DFT results

Calculations on Hf4CN3 (R-3m) with GGA-PBEsol yield a near-Fermi-level density of states (DOS, window half-width ≈ 0.2 eV) of 0.266 states/eV per atom.

With r²SCAN+rVV10, we obtain for the (001) surface of α-ZrSi (Pnma) (10.6 Å film) a near-Fermi-level density of states (DOS, window half-width ≈ 0.2 eV) of 0.640 states/eV per atom.

Calculations on In2NAs (R3m) with GGA-PBEsol yield a near-Fermi-level density of states (DOS, window half-width ≈ 0.2 eV) of 0.186 states/eV per atom and an average Fermi velocity of 3.812 10⁵ m/s.

Calculations on an ordered LuAlGe0.5Si0.5(1 0 0) slab (Imm2) (d_slab = 7.9 Å) with GGA-PBE yield a near-Fermi-level density of states (DOS, window half-width ≈ 0.2 eV) of 0.433 states/eV per atom.

Calculations on hcp cadmium with WC (remark: doubtful) yield a near-Fermi-level density of states (DOS, window half-width ≈ 0.2 eV) of 0.261 states/eV per atom and an average Fermi velocity of 12.84 10⁵ m/s.

Calculations on CoNiB2 (Amm2) with GGA-PBE yield a near-Fermi-level density of states (DOS, window half-width ≈ 0.2 eV) of 0.516 states/eV per atom and an average Fermi velocity of 3.358 10⁵ m/s.

With PBE+D3(BJ), we obtain for AgAl (P-6m2) a near-Fermi-level density of states (DOS, window half-width ≈ 0.2 eV) of 0.259 states/eV per atom and an average Fermi velocity of 9.949 10⁵ m/s.

With LDA, we obtain for a RuIrSi4(11-20) slab (R-3m) (d_slab = 7.7 Å) a near-Fermi-level density of states (DOS, window half-width ≈ 0.2 eV) of 0.483 states/eV per atom.

Calculations on a PtNiSi2(0 1 0) slab (Pmc2_1) (d_slab = 5.8 Å) with GGA-PBEsol (remark: doubtful) yield a near-Fermi-level density of states (DOS, window half-width ≈ 0.2 eV) of 0.632 states/eV per atom.

With GGA-PBEsol, we obtain for an ordered Zr0.5Ti0.5Sn(1 0 0) slab (Pmn2_1) (d_slab = 6.3 Å) a near-Fermi-level density of states (DOS, window half-width ≈ 0.2 eV) of 0.771 states/eV per atom.

With GGA-PBE, we obtain for a film, in (110) orientation, of Ni2HgSi (thickness ≈ 8 Å, indices referred to the ordered cell, In substituted for the outermost Hg) a near-Fermi-level density of states (DOS, window half-width ≈ 0.2 eV) of 0.617 states/eV per atom.

Calculations on nickel monoaluminide (C2/m) with r²SCAN yield a near-Fermi-level density of states (DOS, window half-width ≈ 0.2 eV) of 0.489 states/eV per atom.

With GGA-PBE, we obtain for CsCl-type ScRu a near-Fermi-level density of states (DOS, window half-width ≈ 0.2 eV) of 0.961 states/eV per atom and an average Fermi velocity of 4.991 10⁵ m/s.

With GGA-PBEsol, we obtain for a film, in (0001) orientation, of tungsten disilicide (thickness ~9 Å, Ta replacing the outermost W atoms) a near-Fermi-level density of states (DOS, window half-width ≈ 0.2 eV) of 0.677 states/eV per atom.

Calculations on the (100) surface of TaNbAsP (Imm2) (6.7 Å film) with GGA-PBE yield a near-Fermi-level density of states (DOS, window half-width ≈ 0.2 eV) of 0.622 states/eV per atom.

Calculations on a CoCuGa3(11-20) slab (P3m1) (d_slab = 6.2 Å) with GGA-PBEsol yield a near-Fermi-level density of states (DOS, window half-width ≈ 0.2 eV) of 0.530 states/eV per atom.